We ran HSE06 hybrid DFT on sodium tetrafluoroborate (NaBF4) [I-42m] and found that its theoretical band gap is 10.1 eV.
We ran r2SCAN+rVV10 on CsCa4Bi3 [P4/mmm] and found that its theoretical band gap is 0.4 eV.
When β-K2Te2 [P63/mmc] is calculated with HSE06 hybrid DFT, the theoretical band gap is 1.4 eV.
We ran HSE06 hybrid DFT on KTlBr2 [R-3m] and found that its theoretical band gap is 4.1 eV.